- zinc-blende indium arsenide, substitutional Mo impurity at the In site (MoIn), +1 charge state with 2 unpaired e⁻: r2SCAN (remark: the host's gap nearly or wholly closes in this functional) onsite force constant Φ_ii of the molybdenum atom along any direction 13.4 eV/Å²